Calculated properties

When Hf(NMe2)4 adsorbed on bare TiN(111), ending in Ti (coverage 0.68 per nm², intact) is calculated with vdW-DF2 (remark: at best metastable, as a reacted form is lower in r2SCAN+rVV10), the minimum N-Ti distance between adsorbate N and surface Ti is 2.35 angstrom.
When NH on the hydroxylated (001) facet of anatase-phase TiO2 carrying 4.7 terminal OH groups per nm² (coverage 0.78 × 10¹⁴ cm⁻², molecular state) is calculated with r2SCAN+rVV10 (remark: the real surface's reconstruction is left out; at best metastable, as a reacted form is lower in r2SCAN+rVV10), the minimum N-Ti distance between adsorbate N and surface Ti is 1.98 angstrom, the minimum N-O distance between adsorbate N and surface O is 1.45 angstrom, the shortest donor-H-to-acceptor distance in O-H···N hydrogen bonds from the surface is 1.49 angstrom and the maximum change in N–H bond length upon adsorption is -0.021 angstrom.
We ran r2SCAN+rVV10 on MeNH2 adsorbed on bare C54-TiSi2(001) (coverage 0.64 per nm², intact) (remark: the thin slab distorts; the surface is metastable, as it has a lower form) and found that its minimum N-Ti distance between adsorbate N and surface Ti is 2.24 angstrom, its maximum change in C–N bond length upon adsorption is 0.015 angstrom, its maximum change in N–H bond length upon adsorption is 0.006 angstrom and its maximum change in C–H bond length upon adsorption is -0.005 angstrom.